Simulation summary

Q: What does MGGAC give for MgScPt4Ga2 (Amm2) (lattice fixed to that of MgScPt4Si2)?
A: The DOS near E_F (about ±0.2 eV) is 0.299 states/eV per atom.

Task: estimate the MS0 result for Ni2CuAl6 (Immm).
Answer: DOS near E_F (about ±0.2 eV) 0.369 states/eV per atom

Q: What does r²SCAN give for Hf2MoAs6 (C222) (remark: doubtful)?
A: The DOS near E_F (about ±0.2 eV) is 0.509 states/eV per atom.

Task: estimate the vdW-DF2 result for LaCoPtSi2 (P4/nmm) (lattice fixed to that of LaIrPtSi2).
Answer: DOS near E_F (about ±0.2 eV) 0.580 states/eV per atom, near-E_F spin polarization 11.39 % and maximum atom-resolved spin moment 0.604 μ_B